First-principles data

compound, symmetry, method, result
InSb, P42/mnm, r²SCAN+rVV10, "electrons per atom (filled shells, In 5s) 1.1; band centre from the valence band top (filled shells, In 5s) -5.85 eV; electrons per atom (filled shells, In 5p) 1.8; electrons per atom (filled shells, Sb 5s) 1.5; band centre from the valence band top (filled shells, Sb 5s) -9.27 eV; electrons per atom (filled shells, Sb 5p) 3.5"
Ag2CsI2Br, "P21/m, no. 11", r²SCAN+rVV10, "electrons per atom (filled shells, Cs 5p) 6.0; band centre from the valence band top (filled shells, Cs 5p) -7.58 eV; electrons per atom (filled shells, Ag 4d) 9.9; band centre from the valence band top (filled shells, Ag 4d) -2.99 eV; electrons per atom (filled shells, I 5p) 5.5; band centre from the valence band top (filled shells, I 5p) -1.86 eV"
C14H10N2, "P21/c, no. 14", r²SCAN+rVV10, "electrons per atom (filled shells, C 2p) 2.7; band centre from the valence band top (filled shells, C 2p) -5.29 eV; electrons per atom (filled shells, H 1s) 0.6; band centre from the valence band top (filled shells, H 1s) -6.71 eV; electrons per atom (filled shells, N 2p) 3.7; band centre from the valence band top (filled shells, N 2p) -6.76 eV"
Sn3Y2La3, "P63/mcm, no. 193", r²SCAN, "electrons per atom (filled shells, Sn 5s) 1.3; band centre from the Fermi level (filled shells, Sn 5s) -7.17 eV; electrons per atom (filled shells, Sn 5p) 3.0; band centre from the Fermi level (filled shells, Sn 5p) -1.84 eV"
V2TaKO8, "Pnma, no. 62", r²SCAN, "electrons per atom (filled shells, K 3p) 6.0; band centre from the valence band top (filled shells, K 3p) -10.97 eV; electrons per atom (filled shells, Ta 5d) 2.3; band centre from the valence band top (filled shells, Ta 5d) -3.64 eV; electrons per atom (filled shells, V 3d) 2.9; band centre from the valence band top (filled shells, V 3d) -2.87 eV"
GaLi3P2, "Ibam, no. 72", r²SCAN, "electrons per atom (filled shells, Ga 4s) 1.0; band centre from the valence band top (filled shells, Ga 4s) -7.29 eV; electrons per atom (filled shells, Ga 4p) 2.0; electrons per atom (filled shells, P 3p) 4.3; band centre from the valence band top (filled shells, P 3p) -2.09 eV"
YZrGa3, Cmcm, r²SCAN, "electrons per atom (filled shells, Y 4d) 2.0; band centre from the Fermi level (filled shells, Y 4d) -2.10 eV; electrons per atom (filled shells, Zr 4d) 3.0; band centre from the Fermi level (filled shells, Zr 4d) -1.54 eV; electrons per atom (filled shells, Ga 4s) 1.0; band centre from the Fermi level (filled shells, Ga 4s) -7.02 eV"
BaMn3As3, P63/m, r²SCAN, "electrons per atom (filled shells, As 4p) 4.2; band centre from the Fermi level (filled shells, As 4p) -2.94 eV"